cubic Cs2 I6 Li1 Y1 (Fm-3m, No. 225) / r2SCAN+rVV10 / computed least direct gap: 3.38 eV
PaCBr (Pmmn) / r2SCAN+rVV10 / net moment: 0.00 μB/atom